At the r2SCAN+rVV10 level, the reaction SiF4(g) → SiF3* + F* (dissociative adsorption) at the two atoms of one dimer (bare Si and bare Si) on otherwise Cl-passivated Si(001)-(2 × 1) surface (2.36 nm² cell) (remark: so low a frequency is only rough) shows a transition-state ν_imag (lower bound) of 108 cm⁻¹.
At the r2SCAN+rVV10 level, the etch step (*O)2SiF(OH) + HF(g) + H2O(g) → (*O)SiF2(OH) + *OH + H2O(g) (HF breaking the Si-O back bond, with H2O as the proton's relay) on α-quartz SiO₂(0001) with 9.7 Q2 silanols (OH groups) per nm² (1.44 nm² cell) (remark: the saddle covers only a later part of the step) shows a ν_imag of the transition state (lower bound) of 90 cm⁻¹.